transition-state theory on r2SCAN on r2SCAN+rVV10 geometries run on silicon-rich a-SiN:H ([H] = 13 at.%, cell composition Si₅₂N₅₆H₁₆), one Ar atom (remark: not checked against measurements; the glass is a bond-switching model; uncertain by an order of magnitude or more; a real film may be far more permeable) finished: log10 P (P in mol m⁻¹ s⁻¹ Pa⁻¹, dilute gas, 25 °C, median of 5 cells) = -110.6, log10 P (P in mol m⁻¹ s⁻¹ Pa⁻¹, dilute gas, 200 °C, median of 5 cells) = -75.0, log10 P (P in mol m⁻¹ s⁻¹ Pa⁻¹, dilute gas, 400 °C, median of 5 cells) = -57.0
transition-state theory on PBE0-D3(BJ) on r2SCAN+rVV10 geometries run on amorphous GeSe2, one CO2 molecule (remark: not checked against measurements; a learned potential made the glass; may hold only below about 10^5 Pa; uncertain by an order of magnitude or more; a real film may be far more permeable; in some cells counted from a lower form of the glass, or the top is approximate, as no saddle converged) finished: log10 P (P in mol m⁻¹ s⁻¹ Pa⁻¹, dilute gas, 25 °C, median of 5 cells) = -22.3